First-principles data

Within PBE, Ga6P5As (Pmm2, no. 25) (+0.8% equibiaxial strain in (100)) is found to have a longest distance from P to its first shell of neighbours of 2.408 Å and a strain normal to the (100) plane of -0.380 %.

In5GaAs2P4 (P1, no. 1) (-1% uniaxial strain parallel to [010]) was studied in PBEsol, where its longest distance from P to its first shell of neighbours equals 2.563 Å and its mean transverse strain equals 0.271 %.

Within PBEsol, Pt2InP (Pmn21, no. 31) (-2% uniaxial strain parallel to [001]) is found to have a longest distance from P to its first shell of neighbours of 2.699 Å and a mean transverse strain of 0.857 %.

GaB5P6 (Cm) (+0.75% biaxial strain in the (001) plane) was studied in PBE, where its longest distance from P to its first shell of neighbours equals 2.257 Å and its strain normal to the (001) plane equals -0.119 %.

Ga5P2As2Sb (Cm, no. 8) (+1% equibiaxial strain in (001)) was studied in PBEsol, where its longest distance from P to its first shell of neighbours equals 2.408 Å and its strain normal to the (001) plane equals -0.720 %.

Al4NPAs2 (Cm, no. 8) (+3% equibiaxial strain in (001)) was studied in r2SCAN, where its longest distance from P to its first shell of neighbours equals 2.459 Å and its strain normal to the (001) plane equals -2.257 %.

Within PBE, Ga4P3Sb (Amm2, no. 38) (+1.5% uniaxial strain parallel to [100]) is found to have a longest distance from P to its first shell of neighbours of 2.478 Å and a mean transverse strain of -0.332 %.

β-Li3PO4 (Pmn21, no. 31) (-0.75% equibiaxial strain in (100)) was studied in PBE, where its longest distance from P to its first shell of neighbours equals 1.561 Å and its strain normal to the (100) plane equals 0.575 %.